Simulation summary

Mo$_3$TaAs$_4$ (space group Fmm2)
functional: r²SCAN+rVV10
density of electronic states g(E) within roughly 0.4 eV on either side of the Fermi level: 0.480 states/eV per atom

Sb$_2$SeTe$_2$, 2D form, -1.5% uniaxial strain along a shortest lattice vector
functional: GGA-PBEsol
orientationally averaged effective hole mass (harmonic average): 0.254 m0
E$_{strain}$: 1.324 meV/atom
uniaxial stress as force per unit width (positive for tension): -0.931 N/m